According to PET-MAD-S 1.6 (machine-learned potential), KLi5F6 in C2/m (remark: doubtful: the cell and its end members may not have kept one structure) has an energy of mixing from KF and LiF in the Fm-3m structure of 114.6 meV/atom.
At the r2SCAN level, K2LiF3 in C2/c, no. 15 (remark: doubtful: the cell and its end members may not have kept one structure) shows an energy of mixing from KF and LiF in the Fm-3m structure of 119.1 meV/atom.